Simulation summary

| formula | space group | system | theory | remark | work function [eV] |
|---|---|---|---|---|---|
| TaCu2Al | P4mm | (110) surface, 9.9 Å film | r2SCAN-L | - | 4.32 |
| CoNi3Cu2 | P3m1 | (11-20)-oriented surface, 7.4-Å-thick slab | r2SCAN+rVV10 | - | 4.37 |
| Nb4V2C3 | - | (10-10) film, about 9 Å thick ({11-20} on the underlying hexagonal axes), with W for the outermost Nb | DFT (r2SCAN) | doubtful | 3.82 |
| LaZnRhGe2 | I-4m2 | (100)-oriented surface, 4.2-Å-thick slab | DFT (PBEsol) | - | 3.75 |